Formula  Symmetry  Case  Functional  Remark  Result
SiO2 etching in water (cluster Si(OSiH3)F2-OSiH3, Si-O bond broken by 2 HF)  -  reactants plus 3 explicit H2O, preformed etchant complex conc. 1 M, associative mechanism, alt. to lowest path found  LC-ωPBE-D3(BJ)/SMD//B3LYP-D4  this method missed its lab check  Gibbs energy barrier at 25 °C (largest rise from the reactants or any minimum reached first) 56.0 kJ/mol
TiRe  Pm-3m, cubic  single-crystalline, specularity parameter p = 0, average over crystal orientations  RPBE + a Boltzmann size-effect model  not checked against measurements; its bulk resistivity comes from a calculation that missed its lab check  square-wire resistivity at 295 K (5 nm wide) 19.4 μΩ cm; square-wire resistivity at 295 K (10 nm wide) 13.0 μΩ cm; square-wire resistivity at 295 K (20 nm wide) 9.72 μΩ cm; square-wire resistivity at 295 K (50 nm wide) 7.81 μΩ cm